Calculated properties

When the band of the antisymmetric deformation of GeH3 bonded to Sn (mixed with the antisymmetric deformation of GeH3 bonded to Si; 2 modes per cell) at the reacting site after the step Ge2H6(g) → GeH3* + GeH3* (at the two atoms of one dimer (bare Si and bare Sn)) on H/Si(001)-(2×1) (fully covered apart from the reacting sites) (in-plane cell area of 2.4 nm²) is calculated with PBEsol (remark: the product may have lower forms), the intensity-weighted ⟨ν̃_harm⟩ is 843 cm^-1.
When gaseous Fe(CO)3(py) (name: tricarbonyl(pyridine)iron) is calculated with r2SCAN-D4//ωB97X-D3(BJ) (remark: not checked against measurements), the VIE is 7.18 eV, the electron affinity at the fixed neutral geometry is 1.13 eV, the adiabatic electron affinity Eea is 1.51 eV and the vertical photodetachment energy of the anion is 1.52 eV.